Simulation summary

The (100) surface of TaZn8 (I4/mmm, tetragonal) (8.2 Å thick) was studied in DFT (r2SCAN), where its density of states within about 0.2 eV of the Fermi level equals 0.428 states/eV per atom.
Ru substituting for Rh in CaRhGe2 (C2/m) (1 in 8) was studied in MS-B86bl (remark: doubtful: it includes the strain energy of another functional's geometry), where its substitution energy equals 1.1 eV.
The (010) surface of Rb2CaZn2Se4 (C2/m, monoclinic) (8.2 Å thick) was studied in DFT (PBEsol), where its electron affinity equals 2.8 eV.
Within SOGGA, ordered Mg0.25Cd0.25Hg0.25Zn0.25S (I-4, tetragonal) is found to have a volume of 23 Å³ per atom.
The (110) surface of Y2IrNi (Amm2, orthorhombic) (8.4 Å thick) was studied in DFT (r2SCAN), where its work function equals 3.5 eV.
A neutral Pd-on-As antisite (Pd_As) in La2PdAs (Cmcm, orthorhombic) (32-atom simulation cell) was studied in DFT (r2SCAN), where its density of states within about 0.4 eV of the Fermi level equals 0.672 states/eV per atom.
Ru3Co2Ni2 (Cm) was studied in DFT (r2SCAN), where its magnetic moment equals 0.6 μB per atom.
Within PBEsol+DMFT, the (010) surface of Sc5MoN6 (C2/m, monoclinic) (4.7 Å thick) is found to have a largest lasting moment of a d shell in the paramagnet of 0.397 μB, a largest instantaneous moment of a d shell of 1.715 μB and a mass enhancement of the quasiparticles of 1.203.